Calculated properties

YMn2GeN [Cmcm]
functional: r²SCAN
C44: 80.9 GPa
C55: 75.3 GPa
C66: 67.1 GPa

monoclinic hafnium tantalum gallium carbide Hf4Ta2Ga3C3 [C2/c]
functional: r²SCAN
plasma frequency ωp: 2.89 eV
√⟨v_F²⟩: 4.21 ×10⁵ m/s
ρ0λ product: 27.4 ×10⁻¹⁶ Ω m²
smallest principal plasma frequency: 2.32 eV
maximum plasma frequency: 3.17 eV
electrical resistivity times electron mean free path (ρ·λ) for transport along the best axis: 25.2 ×10⁻¹⁶ Ω m²

hexagonal hafnium cobalt carbide HfCoC [P-62m]
functional: r²SCAN
logarithmic volume derivative of the magnetic moment: 1.24
bulk modulus: 250 GPa

triclinic C9H12N8 [P-1]
functional: r2SCAN + SOC
valence-band spin splitting: 0.00 meV
spin-splitting coefficient αVB: 0.00 eV Å
spin-splitting energy ΔE (CB): 0.00 meV
spin-splitting parameter α of the conduction band: 0.00 eV Å

monoclinic thallium plutonium hafnium selenide Tl3Pu2HfSe6 [C2/m]
functional: r2SCAN+rVV10
cell volume per atom: 28.4 Å³/atom

orthorhombic Ta-Rh-Pt compound Ta6RhPt5 [Immm]
functional: r²SCAN
dNN(Pt–Pt): 2.80 Å
dNN(Ta–Ta): 2.80 Å
closest Rh–Pt contact distance: 2.81 Å

CsNiAsF6 [C2]
functional: r2SCAN+U
Cs 5p orbital occupancy per atom: 6.0
occupied Cs 5p band center relative to the valence band maximum: -5.81 eV
Ni 3d orbital occupancy per atom: 8.1
occupied Ni 3d band center relative to the valence band maximum: -2.41 eV
As 4s orbital occupancy per atom: 1.7
occupied As 4s band center relative to the valence band maximum: -7.18 eV

monoclinic lanthanum iridium phosphide LaIr3P2 [C2/m]
functional: r²SCAN
mean atoms-in-molecules (AIM) charge on La: 1.63 e
mean atoms-in-molecules (AIM) charge on Ir: -0.41 e
mean atoms-in-molecules (AIM) charge on P: -0.20 e

orthorhombic Ca-Pt-Cu compound Ca3PtCu [Pmmn]
functional: r²SCAN
interband ε2 at 0.5 eV: 33
interband ε2 at 0.75 eV: 28
interband ε2 at 1 eV: 23
interband ε2 at 1.25 eV: 22
interband ε2 at 1.5 eV: 18
interband ε2 at 2 eV: 8.5

tetragonal Ba2Cu2CoO2S2 [I4/mmm]
functional: HSE06
computed smallest direct gap: 2.36 eV

orthorhombic barium calcium indium nitride BaCaInN [Cmcm]
functional: r2SCAN+rVV10
C44: 35.8 GPa
C55: 23.7 GPa
C66: 16.7 GPa

tetragonal scandium titanium manganese silicide Sc2TiMnSi2 [P-4m2]
functional: r²SCAN
logarithmic volume derivative of the magnetic moment: 1.28
bulk modulus: 96.5 GPa

rhombohedral La-Ir-Sn compound La2Ir3Sn [R-3m]
functional: r²SCAN
unscreened intraband plasma energy: 4.10 eV
unscreened plasma energy (minimum over polarisation directions): 3.58 eV
lowest plasmon energy: 12.88 eV
−ε′/ε″ (633 nm): 0.07
solar absorptivity of the opaque material: 41 %
visible light transmittance of a 10 nm film: 24 %

hexagonal Y-Sc-Rh compound YScRh [P-62m]
functional: r²SCAN
L*: 72
a* (CIELAB colour): 1
CIE 1976 b* coordinate: -6
colour coordinate C* (CIELAB): 6

orthorhombic Mn-Co-Ga compound MnCo3Ga2 [Cmmm]
functional: r²SCAN
logarithmic volume derivative of the magnetic moment: 1.10
bulk modulus: 169 GPa

orthorhombic Ca-Ag-Sn compound Ca2Ag3Sn [Fmmm]
functional: r²SCAN
L*: 81
a* (CIELAB colour): 1
CIE 1976 b* coordinate: -4
colour coordinate C* (CIELAB): 4